DFT results

| crystal | symmetry | case | method | E_form [eV per atom] | experimental value |
|---|---|---|---|---|---|
| TlF3 | Pnma | - | r2SCAN+rVV10 | -2.06 | formation enthalpy = -573.2 kJ/mol, or -1.485 eV/atom (298 K) |
| MgRuSi | Fdd2 | - | DFT-r2SCAN | -0.34 | - |
| MgIr2Ge | Fm-3m | - | DFT-r2SCAN | -0.36 | - |
| Rb12Zn17GeS24 | C2 | - | DFT-r2SCAN | -1.10 | - |
| Na2Ti4Nb5N11 | P-6m2 | - | DFT-r2SCAN | -1.45 | - |
| Tl2Ba2Cu3F12 | Pn-3 | - | DFT-r2SCAN | -2.60 | - |
| Li3InO3 | R-3c | - | r2SCAN+rVV10 | -1.89 | - |
| MgAl4As4S | R3m | - | DFT-r2SCAN | -0.81 | - |
| Y2Ti3O7S2 | Cmc2_1 | - | DFT-r2SCAN | -3.18 | - |
| Ba7Ca16CdBr48 | P31m | - | r2SCAN0 | -2.39 | - |
| NiCu4Zn | C2 | - | DFT-r2SCAN | -0.06 | - |
| Nb4Pt4In3Ga | P-43m | - | r2SCAN+rVV10 | -0.57 | - |
| Ir2In2Sn | Pcca | - | DFT-r2SCAN | -0.19 | - |
| KLa2InO5 | I4/mcm | - | DFT-r2SCAN | -2.74 | - |
| BaLaYSiO3N2 | Fmmm | - | DFT-r2SCAN | -2.61 | - |
| Hg8Cd7PdO16 | P2_1/m | non-spin-polarized | DFT-HSE06 | -0.63 | - |